Calculated properties

ILaTl in P-3m1, ultrathin sheet, 1L; GW (G₀W₀@PBEsol); calculated energy band gap 0.75 eV
CdO (cadmium(II) oxide) in P63/m, (0001) surface, 7.4 Å thin film; HSE; calculated energy band gap 2.25 eV [experimental value: CdO (Fm-3m): optical gap 2.29 eV (polycrystal, direct, Burstein-shifted, electron concentration 0.9 to 1.6e20 cm-3, photocurrent quantum yield spectra)]